DFT results

| Formula | Space group | Case | lab value | Functional | Remark | Result |
|---|---|---|---|---|---|---|
| Li2AsPS6 | No. 8 | (100)-plane biaxial strain: +2% | - | DFT-PBE | doubtful | hole effective mass m_h* harmonically averaged over directions 1.081 m0 |
| Bi3AsO7 | No. 2 | (001)-plane biaxial strain: +1% | - | DFT (LDA) | doubtful | hole effective mass m_h* harmonically averaged over directions 1.892 m0 |
| Li2SnO2 | P-3m1 | - | - | DFT-PBEsol | - | hole effective mass m_h* harmonically averaged over directions 0.915 m0 |
| TiHfO4 | No. 7 | - | - | DFT-PBEsol | doubtful | hole effective mass m_h* harmonically averaged over directions 2.635 m0 |
| Sn3SSe5 | - | sheet, +1% biaxial strain in its plane | - | DFT-PBEsol | - | hole effective mass m_h* harmonically averaged over directions 0.393 m0; strain energy per atom 2.128 meV atom⁻¹; average in-plane stress (tensile positive) 0.793 N/m |
| MnCrCdO4 | No. 15 | - | - | DFT-PBEsol | - | hole effective mass m_h* harmonically averaged over directions 2.118 m0; max. atomic spin moment m_s 3.535 μB |
| TiZrBa2O6 | No. 123 | (001)-plane biaxial strain: -1.5% | - | DFT-PBE | - | hole effective mass m_h* harmonically averaged over directions 1.138 m0 |
| TiZrPb2O6 | No. 107 | (001) biaxial strain, ε_∥ = +2%, ε_⊥ = 0 | - | SCAN | - | hole effective mass m_h* harmonically averaged over directions 0.573 m0 |
| ZnCa3F8 | No. 65 | (100)-plane biaxial strain: -1.2% | - | PBE+U | - | hole effective mass m_h* harmonically averaged over directions 5.284 m0 |
| SnZrBa4O8 | No. 12 | - | - | DFT-PBEsol | doubtful | hole effective mass m_h* harmonically averaged over directions 1.665 m0 |
| MgCaNH | No. 119 | in the CaMgNF lattice | - | PBE+rVV10L | - | hole effective mass m_h* harmonically averaged over directions 1.064 m0 |
| AlYO3 | No. 12 | - | - | DFT-PBE | doubtful | hole effective mass m_h* harmonically averaged over directions 1.354 m0 |
| Zn4S3O | No. 8 | - | - | PBEsol+D3 | - | hole effective mass m_h* harmonically averaged over directions 0.398 m0 |
| Y2La4O9 | No. 12 | (100)-plane biaxial strain: -2.25% | - | RPBE | - | hole effective mass m_h* harmonically averaged over directions 1.532 m0 |
| Sc7InN8 | Cmmm | - | - | DFT-PBE | doubtful: the gap is so narrow that the bands may be inverted | hole effective mass m_h* harmonically averaged over directions 0.379 m0 |
| SnGeSi2O8 | No. 44 | (001) biaxial strain, ε_∥ = +2%, ε_⊥ = 0 | - | DFT-PBEsol | - | hole effective mass m_h* harmonically averaged over directions 1.398 m0; strain energy per atom 9.464 meV atom⁻¹; avg. in-plane stress (+ = tension) 8.181 GPa |
| Ta2O5 | Cmmm | +1.6% uniaxial strain along [100], other dimensions held | - | GLLB-SC | - | hole effective mass m_h* harmonically averaged over directions 2.446 m0 |
| SiGe | No. 15 | under an applied pressure of 0.5 GPa | - | GFN1-xTB (tight binding) | - | hole effective mass m_h* harmonically averaged over directions 0.180 m0 |
| PdPtS4 | - | 2D form, isotropic in-plane strain of -3% | - | DFT-PBEsol | doubtful | hole effective mass m_h* harmonically averaged over directions 2.189 m0 |
| rutile TiO2 | P42/mnm | +1.8% shear strain between [110] and [001] | unstrained TiO2 (anatase, I41/amd): hole mass 0.8 m_e (298 K) | AM05 | - | hole effective mass m_h* harmonically averaged over directions 3.637 m0; strain energy per atom 1.250 meV atom⁻¹; τ 2.127 GPa |
| Mo3WS8 | No. 25 | (010)-plane biaxial strain: +1.5% | - | r2SCAN+D3(BJ) | - | hole effective mass m_h* harmonically averaged over directions 0.655 m0; strain energy per atom 6.973 meV atom⁻¹; avg. in-plane stress (+ = tension) 4.237 GPa |
| ZnMgTl2H6 | No. 225 | (110) biaxial strain, ε_∥ = +2.4%, ε_⊥ = 0 | - | DFT-PBE | doubtful | hole effective mass m_h* harmonically averaged over directions 0.670 m0 |
| β-InSe | - | (0001) biaxial strain, ε_∥ = -4.5%, ε_⊥ = 0 | unstrained InSe (hexagonal): hole mass 0.5 m_e (in the basal plane) | DFT (LDA) | - | hole effective mass m_h* harmonically averaged over directions 0.340 m0; strain energy per atom 36.94 meV atom⁻¹; avg. in-plane stress (+ = tension) -5.161 GPa |
| Sn3ZnO4 | No. 99 | - | - | r2SCAN+D3(BJ) | - | hole effective mass m_h* harmonically averaged over directions 0.856 m0 |
| Al4Sb3P | No. 215 | - | - | GLLB-SC | - | hole effective mass m_h* harmonically averaged over directions 0.244 m0 |
| TiSiC2 | P3m1 | -2.4% biaxial strain in the (0001) plane | - | GLLB-SC | - | hole effective mass m_h* harmonically averaged over directions 0.869 m0 |
| HfNF | F-43m | - | - | DFT-PBE | doubtful | hole effective mass m_h* harmonically averaged over directions 1.299 m0 |
| H2Mg2SiO5 | No. 44 | (001)-plane biaxial strain: +2% | - | DFT-r2SCAN | doubtful | hole effective mass m_h* harmonically averaged over directions 6.251 m0 |
| Sn2Si3Ge5 | I-4m2 | - | - | LAK | - | hole effective mass m_h* harmonically averaged over directions 0.097 m0 |
| GaLaO3 | No. 74 | -0.75% [001] uniaxial strain | - | PBE+D3 | - | hole effective mass m_h* harmonically averaged over directions 1.464 m0; strain energy per atom 0.539 meV atom⁻¹; stress along the uniaxial loading direction (positive for tension) -1.893 GPa |
| GeC3O8 | No. 5 | - | - | AM05 | - | hole effective mass m_h* harmonically averaged over directions 2.148 m0 |
| Ti2CaBaO6 | No. 38 | - | - | DFT-r2SCAN | - | hole effective mass m_h* harmonically averaged over directions 1.309 m0 |